Simulation summary

r2SCAN predicts that BaTeO3 (#11) has a mean Ba Bader volume of 24.6 Å3, a mean Te Bader volume of 18.4 Å3 and a mean O Bader volume of 16.9 Å3. r2SCAN+rVV10 predicts that V2ScCsS7 (#5) has an average electron effective mass of 2.80 m_0. r2SCAN+rVV10 gives AlPSe3 (#12) an energy above the convex hull of 107 meV per atom, an energy of cohesion of 3.51 eV/atom and a density ρ of 3.81 g/cm³. r2SCAN+rVV10 gives CrPoCl (Pmmn) a shortest Cr–Cl distance of 2.37 Å and a shortest Cr–Po distance of 2.84 Å. r2SCAN+rVV10 shifted to the HSE06 gap predicts that Fr2SiS3 (#12) has a direct-transition absorption onset at α = 1 × 10⁴ cm⁻¹ of 4.32 eV, a theoretical absorption onset energy minus bandgap of 0.34 eV, a direct-transition absorption onset at α = 10 × 10⁴ cm⁻¹ of 4.65 eV, a direct contribution to the absorption coefficient at 589 nm of 0.00 per μm and a photovoltaic efficiency limit of a 0.5 μm film from direct optical transitions of 0.0 %. r2SCAN predicts that Nb4AuC3 (P63/mmc) has a hyperbolic bandwidth of 0.00 eV and a mean imaginary dielectric constant ε₂ due to interband transitions at wavelengths of 800 to 2500 nm of 42. r2SCAN gives Ir6Ru3Ni2 (#2) a number of 3d electrons per nickel atom in filled states of 8.8, a nickel 3d band centre (filled states only, Fermi level at zero) of -2.02 eV, a number of 4d electrons per ruthenium atom in filled states of 7.2, a ruthenium 4d band centre (filled states only, Fermi level at zero) of -3.32 eV, a number of 5d electrons per iridium atom in filled states of 7.8 and an iridium 5d band centre (filled states only, Fermi level at zero) of -3.92 eV. r2SCAN+rVV10 predicts that AgSr6N (#12) has an intraband plasma frequency of 2.03 eV, an rms band velocity at the Fermi level of 3.24 ×10⁵ m/s, a product of resistivity and mean free path of 41.8 ×10⁻¹⁶ Ω m², an ωp,min of 1.41 eV, a maximum plasma energy ħω_p of 2.54 eV and a ρ0λ along the best axis of 27.3 ×10⁻¹⁶ Ω m².